Computed values

Si-III, substitutional As dopant, 1 in 32
functional: DFT (r2SCAN)
lattice constant a: 6.645 Å
mean distance from the doped site to its 4 nearest neighbours: 2.443 Å
change in volume per atom: 0.093 %

Cd₃SeTe₂ [P6₃mc], neutral Cd vacancy (next to 4 Te), 36-atom cell, from the pure elements
functional: RPBE
remark: doubtful: it includes the strain energy of another functional's geometry
defect formation energy: 2.2 eV